Computed values

[ωB97X-D3(BJ)] reactant complex of the gas-phase abstraction Ta((CH3)3CN)(N(CH3)2)3 + CH3 → Ta((CH3)3CN)(CH3NCH2)(N(CH3)2)2 + CH4, doublet: C-H bond length (bond that breaks during the reaction) = 1.11 angstrom, Mayer bond order of the C–H bond broken in the reaction = 0.95, C-H bond distance (bond that forms during the reaction) = 2.96 angstrom, MBO(C–H) for the bond formed during the reaction = 0.00
[RPBE//rev-vdW-DF2] Si3H8/NbSi2(10-12) (Si-terminated, Si precoverage 13.7 nm⁻²), 1.53 nm² cell (remark: the same calculation in rev-vdW-DF2 missed its lab check on clean surfaces; the layer has a lower arrangement that the search missed): ΔE_ads (negative for stable adsorption) = 0.35 eV
[DD-PBE0 on HSE06 geometries] wurtzite GaN (P63mc), F on N's site next to Li on Ga's site, charge +1, spin 1/2, about Cs symmetry, nucleus: F with 1 Li at 2.07 Å and 3 Ga at 2.13 to 2.26 Å, part of the defect, 3.42 Å from the atom with the most spin: isotropic part of the fluorine-19 hyperfine coupling = -3.72 MHz, axial component b of the fluorine-19 hyperfine interaction (A∥ = a_iso + 2b) = 3.56 MHz, atomic spin population (Voronoi partitioning) = 0.001 electrons
[rev-vdW-DF2//r2SCAN+rVV10] SiH2(NHtBu)2 adsorbed on bare Cu2O(111), coverage 0.81 per nm², intact (remark: not checked against measurements; at best metastable, as a reacted form is lower in r2SCAN+rVV10): binding energy to the surface (negative if bound) = -1.68 eV
[r2SCAN] tetragonal Nb4N3 (I4/mmm, No. 139), Ca_Nb, the lowest of the inequivalent sites (remark: not checked against measurements): heat of solution of calcium (references: bulk Ca and bulk Nb) = 0.32 eV
[r2SCAN] zinc-blende InP, O_P-C_P complex, charge 0, Cs symmetry, local vibrational mode: the 4th highest of 6 (remark: the structure may be metastable in r2SCAN): kinetic energy distribution (KED) fraction for the O atom in the defect = 0.91, angular deviation from ⟨111⟩ of the motion of the oxygen atom in the defect = 20 degrees
[ωB97M-V//r2SCAN+rVV10 with a CCSD(T) cluster correction] beta-Si3N4 (0001) surface bearing 6.0 NH2 and 6.0 NH per nm², etch step (*N)2(*NH)Si(NH2) + HF(g) → (*N)(*NH)SiF(NH2) + *NH (HF breaking the Si-N back bond (to *N), with a neighbouring group of the surface as the proton's relay), 1.50 nm² cell (remark: not checked against measurements): energy of reaction, separated reactants to product = -0.15 eV
[HSE06] monoclinic HfO2 (P2_1/c, No. 14), Ta_Hf-S_O complex, in its lowest form at each charge (remark: the supercell may bias an open shell's anisotropy; not checked against measurements): variation in defect formation energy with Fermi level at the top of the valence band, charge state -1, isotropic volume change of -1.5% = 93 meV, variation in defect formation energy with Fermi level at the top of the valence band, charge state -1, isotropic volume change of +1.5% = -98 meV, ΔE_form (-2% biaxial strain, (001) plane, q = -1, EF at VBM) = 624 meV, ΔE_form (+2% biaxial strain, (001) plane, q = -1, EF at VBM) = -564 meV, ΔEf (q = -1, EF = E_VBM) at -1% strain under uniaxial stress along [100] = 65 meV, ΔEf (q = -1, EF = E_VBM) at +1% strain under uniaxial stress along [100] = -71 meV